Formula; Case; Theory; Result
gas-phase insertion Pt(MeCp)(CH3)3 + SiF2 → Pt(SiF2CH3)(MeCp)(CH3)2; -; ωB97X-D3(BJ); "platinum–carbon distance across the broken bond in the product 3.45 Å; Mayer bond order between the formerly bonded Pt and C atoms in the product 0.02; r_Pt–Si (new bond, product geometry) 2.26 Å; product Mayer bond order for the newly created Pt–Si bond 0.96; r_Si–C (new bond, product geometry) 1.85 Å; product Mayer bond order for the newly created Si–C bond 1.12"
transition state of the gas-phase protolysis Pt(CH3)2CpCl + HCl → Pt(CH3)CpCl2 + CH4; singlet path, step 1 of 2; ωB97X-D3(BJ); "platinum–carbon distance for the bond that the reaction cleaves 2.28 Å; Mayer bond order (MBO) of the Pt–C bond cleaved during the reaction 0.53; hydrogen–chlorine distance for the bond that the reaction cleaves 1.93 Å; Mayer bond order (MBO) of the H–Cl bond cleaved during the reaction 0.34; Pt-Cl bond distance (bond that forms during the reaction) 3.42 Å; Mayer bond order (MBO) of the Pt–Cl bond created during the reaction 0.14"
gas-phase formation of PtCl2(CO)2 and CH4 from Pt(CH3)Cl(CO)2 and HCl by protonolysis; -; ωB97X-D3(BJ); "internuclear separation of the reacting Pt–C bond in the first reactant 2.07 Å; MBO(Pt–C) for the reacting bond in the first reactant 0.87; Hirshfeld charge of Pt in the first reactant 0.30 e; H–Cl interatomic distance for the bond undergoing reaction in the second reactant 1.28 Å; BO_Mayer(H–Cl) of the reacting bond in reactant 2 0.99"
transition state of the gas-phase protolysis Pt(MeCp)(CH3)2(OH) + H2O → Pt(MeCp)(CH3)(OH)2 + CH4; singlet path; ωB97X-D3(BJ); "breaking Pt–C bond length 2.28 Å; bond order (Mayer) of the Pt–C bond undergoing cleavage 0.50; breaking H–O bond length 1.25 Å; bond order (Mayer) of the H–O bond undergoing cleavage 0.43; distance between the Pt and O atoms of the bond being made 2.08 Å; MBO(Pt···O) for the bond being formed 0.53"